Calculated properties

According to r2SCAN+rVV10, the reaction C3H7O* + H* → iPrOH at a full inhibitor layer of isopropanol (bound by iPrOH + OH* → C3H7O* + H2O; 3.6 per nm²) on amorphous Al2O3 with 7.2×10¹⁴ OH/cm² (1.11 nm² cell) (remark: one patch of a glass that a learned potential made; the slab has a lower form) has a dTS(H–O) of the bond formed in the reaction of 1.26 angstrom, a dTS(O–H) of the bond cleaved in the reaction of 1.21 angstrom, a dTS(O–Al) of the bond cleaved in the reaction of 1.83 angstrom, a lower bound on ν_imag of the transition state of 904 cm⁻¹ and a ZPVE contribution to the activation energy of -0.07 eV.
At the r2SCAN+rVV10 level, the reaction C2H3O2* + H2 → AcOH + H* at a full inhibitor layer of acetic acid (bound by AcOH + OH* → C2H3O2* + H2O; 3.4 per nm²) on amorphous SiO2 with 4.1 OH per nm² (1.45 nm² cell) (remark: one patch of a glass that a learned potential made; the slab has a lower form) shows a dTS(H–O) of the bond formed in the reaction of 1.13 angstrom, a dTS(H–Si) of the bond formed in the reaction of 1.66 angstrom, a H-H distance at the transition state, for a bond that the reaction breaks of 1.08 angstrom, a dTS(O–Si) of the bond cleaved in the reaction of 1.81 angstrom, a lower bound on ν_imag of the transition state of 398 cm⁻¹ and a ZPE correction to ETS (reference: separated reactants) of 0.16 eV.